First-principles data

PET-OMAD-S+D3(BJ) (machine-learned potential) predicts that monoclinic BiSb3Te6 (Cm, #8) has a ΔHf of -0.1 eV per atom.